DFT results

With HSE06 ΔSCF on r²SCAN+rVV10 geometries, we obtain for a surface Cl atom (bonded to Si of the adsorbate; 0.1 Å below the adsorbate-free surface's top heavy atom) beside reacted SiCl2 (turned into Cl3Si (with Cl from the slab, on Si)) on Si(100)-(2×1), with one Cl on each dimer atom (coverage 0.85 per nm²) (remark: its lab check passed, but had no case like this; other products may be lower) a core-level Cl 2p3/2 binding energy (from the vacuum level of the adsorbate-free surface, calibrated to one measured line) of 204.87 eV.

Calculations on a Cl atom (in ClMoO2; bonded to Mo) of the adsorbed product of the step N-H* + MoO2Cl2 → N-MoO2Cl* + HCl on amino-functionalized (001) facet of monoclinic-phase HfO2, carrying 3.8 NH2 bridges and 3.8 OH bridges per nm² (coverage 0.95 × 10¹⁴ cm⁻²) with HSE06 ΔSCF on r²SCAN+rVV10 geometries (remark: its lab check passed, but had no case like this; the surface is metastable, as it has a lower form; the product may have lower forms) yield a core-level Cl 2p3/2 binding energy (from the vacuum level of the adsorbate-free surface, calibrated to one measured line) of 203.24 eV.

Calculations on a Cl atom (in Cl2Sb; bonded to Sb; accepting an H bond from O; one of 2 alike) of the adsorbed product of the step O-H* + SbCl3 → O-SbCl2* + HCl on hydroxylated α-Al2O3(0001), with 15.3 bridging OH per nm² (coverage 0.73 per nm²) with HSE06 ΔSCF on r²SCAN+rVV10 geometries (remark: its lab check passed, but had no case like this; the product may have lower forms; less sure, as electrons probably drifted into a level that the hole pulls down) yield a core-level Cl 2p3/2 binding energy (from the vacuum level of the adsorbate-free surface, calibrated to one measured line) of 202.55 eV.

Calculations on a Cl atom (bonded to Al) of intact adsorbed AlCl3 on α-quartz SiO2(10-10) with 7.6 vicinal silanols per nm² (coverage 0.76 per nm²) with PBEsol ΔSCF on r²SCAN+rVV10 geometries (remark: its lab check passed, but had no case like this) yield a core-level Cl 2p3/2 binding energy (from the vacuum level of the adsorbate-free surface, calibrated to one measured line) of 204.77 eV.

With HSE06 ΔSCF on r²SCAN+rVV10 geometries, we obtain for a Cl atom (bonded to Si, and to Zr of the surface; accepting an H bond from O) of intact adsorbed Si(nPr)Cl3 on hydroxylated (-111) surface of monoclinic ZrO2 with 4.5 bridging OH groups per nm² (coverage 0.75 × 10¹⁴ cm⁻²) (remark: its lab check passed, but had no case like this; partly dissociated, with a bond stretched by over 18%; at best metastable, as a reacted form is lower; a bond of the surface opens) a core-level Cl 2p3/2 binding energy (from the vacuum level of the adsorbate-free surface, calibrated to one measured line) of 203.63 eV.

Calculations on a Cl atom (bonded to Hf; one of 4 alike) of intact adsorbed HfCl4 on fluorinated anatase TiO2(101) slab with F densities of 5.2 nm⁻² (terminal) and 5.2 nm⁻² (bridging) (coverage 0.86 × 10¹⁴ cm⁻²) with r²SCAN ΔSCF on r²SCAN+rVV10 geometries (remark: its lab check passed, but had no case like this) yield a core-level Cl 2p3/2 binding energy (from the vacuum level of the adsorbate-free surface, calibrated to one measured line) of 204.45 eV.

Calculations on a Cl atom (in Cl2Si; bonded to Si) of the adsorbed product of the step SiCl3* → SiCl2* + Cl* (earlier: Si2Cl6 dissociates at its bond to SiCl3; SiCl3 = trichlorosilyl) on bare β-Si3N4 (0001) surface (coverage 0.67 × 10¹⁴ cm⁻²) with PBEsol ΔSCF on r²SCAN+rVV10 geometries (remark: its lab check passed, but had no case like this; the surface is metastable, as it has a lower form; the product may have lower forms) yield a core-level Cl 2p3/2 binding energy (from the vacuum level of the adsorbate-free surface, calibrated to one measured line) of 205.34 eV.

With PBEsol ΔSCF on r²SCAN+rVV10 geometries, we obtain for a Cl atom (bonded to Sn, and to Ir of the surface; one of 2 alike) of intact adsorbed SnCl4 on 0.25 ML O(fcc)/Ir(111)-(2×2) (coverage 0.98 × 10¹⁴ cm⁻²) (remark: its lab check passed, but had no case like this; at best metastable, as a reacted form is lower) a core-level Cl 2p3/2 binding energy (from the Fermi level, calibrated to one measured line) of 197.78 eV.

Calculations on a Cl atom (bonded to Ti of the surface; one of 2 alike) of reacted MoOCl4 (split into Cl2Mo (on Si and Ti), O (on Si and Ti) and 2 × Cl (on Ti)) on TiSi2(001) (Strukturbericht C54, clean surface) (coverage 0.64 × 10¹⁴ cm⁻²) with r²SCAN ΔSCF on r²SCAN+rVV10 geometries (remark: its lab check passed, but had no case like this; the thin slab distorts; the surface is metastable, as it has a lower form; other products may be lower) yield a core-level Cl 2p3/2 binding energy (from the Fermi level, calibrated to one measured line) of 197.92 eV.

With RPBE ΔSCF on r²SCAN+rVV10 geometries, we obtain for a Cl atom (in Cl4Ta; bonded to Ta; one of 2 alike) of the adsorbed product of the step TaCl5 → TaCl4* + Cl* on adsorbate-free Al (111) facet (coverage 0.91 × 10¹⁴ cm⁻²) (remark: its lab check passed, but had no case like this; the product may have lower forms) a core-level Cl 2p3/2 binding energy (from the Fermi level, calibrated to one measured line) of 198.48 eV.

With r²SCAN ΔSCF on r²SCAN+rVV10 geometries, we obtain for a Cl atom (in Cl3Si; bonded to Si; one of 2 alike) of the adsorbed product of the step SiCl3* → SiCl2* + Cl* (earlier: Si2Cl6 dissociates at its bond to SiCl3; SiCl3 = trichlorosilyl) on ZnO(10-10) (wurtzite, clean surface) (coverage 0.75 × 10¹⁴ cm⁻²) (remark: its lab check passed, but had no case like this; the product may have lower forms) a core-level Cl 2p3/2 binding energy (from the vacuum level of the adsorbate-free surface, calibrated to one measured line) of 204.35 eV.

With r²SCAN ΔSCF on r²SCAN+rVV10 geometries, we obtain for a Cl atom (bonded to Hf, and to 2 La of the surface) of intact adsorbed HfCl4 on hydroxyl-covered hexagonal La2O3(0001) bearing 10.0 OH groups per square nanometer (coverage 0.83 × 10¹⁴ cm⁻²) (remark: its lab check passed, but had no case like this; one of several forms of this termination; the surface is metastable, as it has a lower form; a bond of the surface opens; a little less sure, as it converged slowly) a core-level Cl 2p3/2 binding energy (from the vacuum level of the adsorbate-free surface, calibrated to one measured line) of 202.16 eV.

Calculations on a Cl atom (bonded to Ga of the surface; accepting 3 H bonds from O) of reacted HCl (split into Cl (on Ga) and H (on O)) on hydroxylated β-Ga2O3(010), with 5.8 terminal OH and 5.8 bridging OH per nm² (coverage 0.73 per nm²) with HSE06 ΔSCF on r²SCAN+rVV10 geometries (remark: its lab check passed, but had no case like this; other products may be lower) yield a core-level Cl 2p3/2 binding energy (from the vacuum level of the adsorbate-free surface, calibrated to one measured line) of 203.35 eV.

With PBEsol ΔSCF on r²SCAN+rVV10 geometries, we obtain for a Cl atom (bonded to Mo; Cl-Mo 2.42 Å) of intact adsorbed MoO2Cl2 on bare InP(110) surface (coverage 0.68 × 10¹⁴ cm⁻²) (remark: its lab check passed, but had no case like this; less sure, as electrons probably drifted into a level that the hole pulls down) a core-level Cl 2p3/2 binding energy (from the vacuum level of the adsorbate-free surface, calibrated to one measured line) of 203.11 eV.

Calculations on a Cl atom (bonded to Ti of the surface; accepting an H bond from N; one of 2 alike) of reacted Cl2 (split into 2 × Cl (on Ti)) on (111) surface of TiN with a full NH overlayer where the next nitrogen layer would lie (coverage 1.08 × 10¹⁴ cm⁻²) with RPBE ΔSCF on r²SCAN+rVV10 geometries (remark: its lab check passed, but had no case like this; an idealized termination; other products may be lower) yield a core-level Cl 2p3/2 binding energy (from the Fermi level, calibrated to one measured line) of 198.00 eV.

Calculations on a Cl atom (in Cl4W; bonded to W, and to Rh of the surface; one of 3 alike) of the adsorbed product of the step WCl5 → WCl4* + Cl* on adsorbate-free Rh (111) facet (coverage 1.01 × 10¹⁴ cm⁻²) with PBEsol ΔSCF on r²SCAN+rVV10 geometries (remark: its lab check passed, but had no case like this; the product may have lower forms) yield a core-level Cl 2p3/2 binding energy (from the Fermi level, calibrated to one measured line) of 198.74 eV.